{"formula": "Sb replacing Si at the (112)[1-10] STGB in C11b WSi2", "case": "substitutional at the most compressed Si site, one solute per 0.82 nm²", "xc": "r2SCAN", "remark": "not checked against measurements", "segregation energy from a substitutional site in bulk WSi2 (negative if bound) [eV]": 0.27}